DFT results

crystal, space group, case, functional, result
Al₁₂Pd₆La, R3̄m, -, r2SCAN meta-GGA, intensity reflection coefficient at 450 nm 60 %; intensity reflection coefficient at 550 nm 59 %; intensity reflection coefficient at 633 nm 57 %; intensity reflection coefficient at 650 nm 56 %
Na3Sc2USe6, C2/m, -, r2SCAN meta-GGA, Sc magnetic moment 0.06 μ_B; U magnetic moment 2.61 μ_B
Sn₂AuBa₂, C2/m, 119Sn Mössbauer effect, r2SCAN meta-GGA, average isomer shift relative to CaSnO₃ or SnO₂ 2.01 mm/s
PuAgKBr₆, P3̄1c, -, r²SCAN+rVV10, E_f -1.41 eV per atom
Ir₂Rh₆Mo, C2/m, -, r2SCAN meta-GGA, dNN(Rh–Rh) 2.66 Å; Mo–Rh nearest-neighbor distance 2.67 Å; Rh–Ir nearest-neighbor distance 2.67 Å
YZrNi2P2, P63/mmc, -, r2SCAN meta-GGA, ratio of absorption cross-section to particle volume for a small sphere suspended in water at wavelengths of 400 to 700 nm 14 μm²/μm³; ratio of absorption cross-section to particle volume for a small sphere suspended in water at wavelengths of 700 to 1350 nm 6.1 μm²/μm³
Ta4BP, P4/mcc, -, r2SCAN meta-GGA, single-crystal elastic constant C11 462 GPa; single-crystal elastic constant C12 137 GPa; single-crystal elastic constant C13 169 GPa; single-crystal elastic constant C33 366 GPa; single-crystal elastic constant C44 139 GPa; single-crystal elastic constant C66 166 GPa
InAuScY, F4̄3m, -, r2SCAN meta-GGA, imaginary part of the interband dielectric function at 3 eV 14; imaginary part of the interband dielectric function at 5 eV 9.4